Calculated properties

## monoclinic Mg2CuGa2 (#12)
DFT-r2SCAN results
reflectivity at 450 nm: 70 %
reflectivity at 550 nm: 59 %
reflectivity at 633 nm: 60 %
reflectivity at 650 nm: 61 %